DFT (r2SCAN) predicts that NbPtZr₂ (Ama2) has a formation energy from the elements of -0.56 eV atom⁻¹.
r2SCAN+U predicts that AlCoF₆ (P1̄) has a B0 of 42 GPa.